{"formula": "Gd3InO", "sg": "Pm-3m", "xc": "PBEsol", "density of states within about 0.2 eV of the Fermi level [states/eV per atom]": 1.127, "spin polarisation near the Fermi level [%]": -51.71, "largest spin moment on one atom [μB]": 6.824}
{"formula": "Rh4CuAl5", "sg": "P4/mmm", "xc": "HSEsol", "density of states within about 0.2 eV of the Fermi level [states/eV per atom]": 0.157}
{"formula": "1T-TiTe2", "sg": "P-3m1", "case": "-2% biaxial strain in the (11-20) plane", "xc": "LDA", "density of states within about 0.2 eV of the Fermi level [states/eV per atom]": 0.505, "mean Fermi velocity [10⁵ m/s]": 4.118}
{"formula": "HfTi5Sn4", "sg": "P4/m", "xc": "revTPSS", "density of states within about 0.2 eV of the Fermi level [states/eV per atom]": 0.910}
{"formula": "TaV5Rh2", "sg": "P-4m2", "xc": "SCAN", "remark": "doubtful: the average over energy may be far from the value at the Fermi level itself, and can even change the other way", "density of states within about 0.2 eV of the Fermi level [states/eV per atom]": 0.652}
{"formula": "Ti2MoGe2Si4", "sg": "C222", "case": "-0.75% biaxial strain in the (100) plane", "xc": "r²SCAN-L", "density of states within about 0.2 eV of the Fermi level [states/eV per atom]": 0.296}
{"formula": "TiRu4Ge3", "sg": "Pmmm", "xc": "PBEsol", "density of states within about 0.2 eV of the Fermi level [states/eV per atom]": 0.203}
{"formula": "La2NiCuGe2", "sg": "P-6m2", "case": "+1% biaxial strain in the (0001) plane", "xc": "PBEsol", "density of states within about 0.2 eV of the Fermi level [states/eV per atom]": 0.795, "mean in-plane stress, positive in tension [GPa]": 1.443}
{"formula": "Si5C3", "sg": "P-4m2", "xc": "TM", "remark": "doubtful: the k-mesh, or the interpolation on it, may be too coarse", "density of states within about 0.2 eV of the Fermi level [states/eV per atom]": 0.239}
{"formula": "Sr2RhZn", "sg": "P21/m", "xc": "mBEEF", "density of states within about 0.2 eV of the Fermi level [states/eV per atom]": 0.427}
{"formula": "CdI2-type hafnium(IV) telluride", "case": "+1.5% shear strain between [1-100] and [11-20]", "xc": "r²SCAN+D3(BJ)", "density of states within about 0.2 eV of the Fermi level [states/eV per atom]": 0.163, "mean Fermi velocity [10⁵ m/s]": 3.693, "energy relative to the unstrained cell [meV/atom]": 0.715, "shear stress [GPa]": 0.505}
{"formula": "BaPbAu2As2", "sg": "P-3m1", "case": "-0.8% biaxial strain in the (11-20) plane", "xc": "HSE06", "density of states within about 0.2 eV of the Fermi level [states/eV per atom]": 0.093}
{"formula": "RbBiH6", "sg": "Pmmm", "case": "at 2.5 GPa", "xc": "r²SCAN+D3(BJ)-ATM", "density of states within about 0.2 eV of the Fermi level [states/eV per atom]": 0.183}
{"formula": "TiOsFeAl", "sg": "F-43m", "xc": "r2SCAN", "density of states within about 0.2 eV of the Fermi level [states/eV per atom]": 0.649, "mean Fermi velocity [10⁵ m/s]": 2.667, "spin polarisation near the Fermi level [%]": -87.04, "largest spin moment on one atom [μB]": 1.431, "orbital moment of the most magnetic element [μB]": 0.093}
{"formula": "Sc2Ni6B", "sg": "Fm-3m", "case": "+2.4% uniaxial strain along [110]", "xc": "LDA", "density of states within about 0.2 eV of the Fermi level [states/eV per atom]": 0.605}
{"formula": "CoIn2PbO6", "sg": "R3", "xc": "r2SCAN", "density of states within about 0.2 eV of the Fermi level [states/eV per atom]": 0.277, "spin polarisation near the Fermi level [%]": -95.98, "largest spin moment on one atom [μB]": 2.710}